r2SCAN predicts that orthorhombic Ir5CoFe4 [Pmmm] has an electron occupation of the 3d subshell per iron atom of 6.5, a normalized first moment of the occupied Fe 3d projected density of states about EF of -3.74 eV, an electron occupation of the 3d subshell per cobalt atom of 7.6, a normalized first moment of the occupied Co 3d projected density of states about EF of -3.15 eV, an electron occupation of the 5d subshell per iridium atom of 8.1 and a normalized first moment of the occupied Ir 5d projected density of states about EF of -3.32 eV.